Calculated properties

crystal	space group	case	theory	remark	result	lab value
tetragonal LiSr2NS	No. 123	-	LDA	-	formation energy -1.30 eV per atom	-
orthorhombic La2Y2O4TeSe	No. 38	-	PBEsol	without LO-TO splitting	highest zone-center phonon frequency 572 cm⁻¹	-
K2CdGeO4	I-4	-	SevenNet-l3i5 (machine-learned potential)	-	volume 17.6 Å³ per atom	-
Ir2RhCu	P4mm	-	TPSS	-	density of states within about 0.2 eV of the Fermi level 0.743 states/eV per atom; mean Fermi velocity 4.712 10⁵ m/s	-
monoclinic ordered Sn0.25Ge0.375Si0.375	No. 6	-	PET-OMAD-S (machine-learned potential)	-	volume 24.2 Å³ per atom	-
rutile VO2	P42/mnm	-0.75% biaxial strain in the (110) plane	r²SCAN	-	calculated band gap 0.00 eV	unstrained VO2 (P21/c): band gap 0.6 eV
monoclinic NbW2CN2	No. 8	-	PBEsol	-	lowest optical phonon at the zone centre (negative if imaginary) 179.7 cm⁻¹; electron-phonon coupling constant λ 0.434; electrons' mean free path at 300 K 8.192 nm	-
tetragonal BeAg2Br4	No. 121	-	HSE06	-	mean electron effective mass 0.32 electron masses	-
B4N3P	Cm	-	HSE06	-	calculated smallest direct gap 1.906 eV; hole mass (harmonic mean over directions) 0.314 m_e	-
trigonal Ba3OTe2	No. 164	-	PBEsol	-	volume 33.5 Å³ per atom	-
rhombohedral Ta2CAs	No. 160	-	TPSS	-	volume 14.2 Å³ per atom	-
trigonal Mg2CdHgTe4	No. 156	-1% biaxial strain in the (0001) plane	WC	-	energy relative to the unstrained cell 1.559 meV/atom; mean in-plane stress, positive in tension -0.680 GPa	-